[r²SCAN+U fit to orders] Ba₄La₂Fe₃GaO₁₂F₂ (Pmma), transition: Néel: mean-field Néel temperature by the fit to orders = 736 K, Curie-Weiss temperature by the fit to orders = -793 K, magnon bandwidth by the fit to orders = 95 meV